DFT results

According to DFT (PBE), Hf substituting for Zr (next to 6 O) in Zr2O3Se in Pmm2 (1 in 8) has an a-axis lattice constant of 3.987 Å, a unit cell dimension b of 7.242 Å, a c of 7.593 Å, a ⟨d⟩ from the doped site to its 6 NNs of 2.135 Å and a per-atom volume change ΔV/V_0 of -0.238 %.
At the DFT (r2SCAN) level, a (111)-oriented surface of cuprite-type Ag2O (thickness t = 13.6 Å) shows an electron affinity χ of 4.44 eV.
At the DFT (PBEsol) level, the (11-20) surface of Ga2AlAs3 in P3m1 (4.0 Å film) shows a surface formation energy of 0.60 J m⁻².
According to DFT (PBEsol), SnGe in P63mc has an electronic DOS in a window of about ±0.4 eV centered on the Fermi energy of 0.086 states/eV per atom.
According to PBE+D3(BJ), a neutral As vacancy in zinc-blende AlAs in F-43m (32-atom cell) (remark: doubtful) has a net spin magnetic moment per cell of 0.985 μB.
According to MS2, a (11-20)-oriented surface of HfZr in P-6m2, #187 (thickness t = 9.5 Å) has a WF of 3.17 eV.
At the DFT (PBE) level, a phosphorus-for-oxygen substitution (next to 2 Al) in YAlO3 in R3, #146 (16.7% P substitution) shows an a-axis lattice constant of 5.339 Å, a c of 16.60 Å, a ⟨d⟩ from the doped site to its 2 NNs of 2.640 Å and a per-atom volume change ΔV/V_0 of 9.523 %.
According to PBEsol+D3(BJ), a nanosheet of BiSbTe3 in R3m, #160 (1 monolayer) has an IP of 5.07 eV.
At the DFT (PBE) level, a (001)-oriented surface of SnGe2O6 in C2/c, #15 (thickness t = 8.0 Å) shows an electron affinity χ of 5.93 eV.
In the lab, WN (phase not stated) shows a work function of 5 eV (capacitor top electrode material). At the DFT (PBE) level, a (11-20)-oriented surface of hexagonal WN in P-6m2, #187 (thickness t = 7.2 Å) shows a WF of 4.48 eV.
At the DFT (PBE) level, a phosphorus-for-germanium substitution (site 4 of 4) in Si3Ge2Sn in P3m1, #156 (1 of 12 replaced) (remark: doubtful: it includes the strain energy of another functional's geometry) shows a substitution energy E_sub of 0.54 eV.
At the PBE+D3 level, rhombohedral BiAlO3 (remark: doubtful: it includes the strain energy of another functional's geometry) shows a formation energy of -2.01 eV/atom.
According to vdW-DF2, a (11-20)-oriented surface of HfTaN2 in P-6m2, #187 (thickness t = 7.6 Å) has an electronic DOS in a window of about ±0.2 eV centered on the Fermi energy of 0.558 states/eV per atom.
At the DFT (PBE) level, a neutral In vacancy (next to 2 As and 2 P) in In4PAs2Sb in Amm2 (32-atom cell, from the pure elements) shows a defect formation enthalpy ΔH_f of 3.19 eV.
According to DFT (PBEsol), YScTaNbO8 in P2, #3 has a volume of 12.0 Å³ per atom.
At the PBE+D3(BJ) level, Sb substituting for Se in HfSn2S5Se in P3m1 (1 in 4) shows a calculated electronic gap between occupied and empty levels of 0.000 eV.
At the DFT (LDA) level, a neutral phosphorus vacancy (site 2 of 4) in GaAlP2 in P1, #1 (32-atom host supercell) (remark: doubtful) shows a net spin magnetic moment per cell of 0.309 μB and a largest on-site spin moment of 0.035 μB.
According to DFT (r2SCAN), a neutral gallium vacancy in GaAlSb2 in P3m1, #156 (36-atom cell, chemical potentials of the pure elements) (remark: doubtful) has a defect formation enthalpy ΔH_f of 2.56 eV.
When V (Im-3m) is measured, a = 3.04 Å (bcc, 298 K). According to DFT (r2SCAN), bcc V has an a-axis lattice constant of 2.985 Å.
According to DFT (PBEsol), the (001) surface of WCr2Si6 in C222 (6.4 Å film) (remark: doubtful) has a mean nearest-neighbour distance of 2.460 Å, a slab thickness between the outermost nuclei of 4.479 Å and a minimum interatomic distance of 2.350 Å.
According to PET-MAD-S 1.6 (machine-learned potential), a (010)-oriented surface of ZrTiSi2 in Pmc21, #26 (thickness t = 10.4 Å) has a surface formation energy of 2.38 J m⁻².
In experiments on bulk Si3N4 (c (cubic), Fd-3m), the band gap is 4.8 eV. At the DFT (PBEsol) level, a (0001)-oriented surface of β-Si3N4 (thickness t = 5.9 Å) shows a calculated smallest valence-to-conduction band gap at the same k-point of 2.138 eV.
At the DFT (PBEsol) level, a neutral cesium vacancy in CsLaS2 in R-3m, #166 (+2% biaxial strain in the (0001) plane of the ordered structure, 28-atom supercell, referenced to the pure elements) shows a defect formation enthalpy ΔH_f of 3.51 eV.
According to DFT (r2SCAN), a germanium-for-indium substitution in LiIn3 in Pm-3m, #221 (1 of 24 replaced) has an electronic DOS in a window of about ±0.4 eV centered on the Fermi energy of 0.353 states/eV per atom.